Simulation summary

| compound | space group | method | remark | mixing enthalpy with respect to Fm$\bar{3}$m Li$_{3}$Sb and Fm$\bar{3}$m Li$_{3}$Bi [meV atom⁻¹] |
|---|---|---|---|---|
| tetragonal Li$_{6}$BiSb | P4/mmm, no. 123 | PBEsol+D3(BJ) | doubtful: it includes the strain energy of another functional's geometry | 0.657 |